{"formula": "ordered SnS0.5Se0.5", "sg": "No. 38", "case": "(001) plane strained biaxially by -1%", "xc": "PBE0@PBE", "remark": "doubtful", "calculated smallest direct gap [eV]": 1.809}
{"formula": "In2GaS4", "sg": "P3m1", "xc": "r2SCAN+D3(BJ)", "volume [Å³/atom]": 24}
{"formula": "lithium thulium manganese oxide LiTmMnO4", "sg": "No. 129", "xc": "r2SCAN", "remark": "4f levels left out", "calculated gap between filled and empty bands at the mesh's k-points, which can be wider than the band gap (0 if under 0.1 eV) [eV]": 0.56}
{"formula": "ordered TiSi0.5Ge0.5", "sg": "No. 12", "xc": "r2SCAN", "formation energy [eV/atom]": -0.5}
{"formula": "ordered Hf0.5Zr0.5SiO4", "sg": "No. 119", "xc": "PBE", "volume [Å³/atom]": 11}
{"formula": "ordered Cd0.8Hg0.2Se", "sg": "No. 119", "case": "(100) plane strained biaxially by +1%", "xc": "CHGNet 0.3.0 (machine-learned potential)", "energy relative to the unstrained cell [meV/atom]": 0.699, "mean in-plane stress, positive in tension [GPa]": 0.347}
{"formula": "K4AgAuBi2", "sg": "C2/m", "case": "+0.5% biaxial strain in the (100) plane", "xc": "r2SCAN", "electron effective mass [m_e]": 0.31}
{"formula": "In3PAsSb", "sg": "No. 44", "case": "(001) plane strained biaxially by +0.75%", "xc": "PBE", "energy relative to the unstrained cell [meV/atom]": 0.514, "mean in-plane stress, positive in tension [GPa]": 0.500}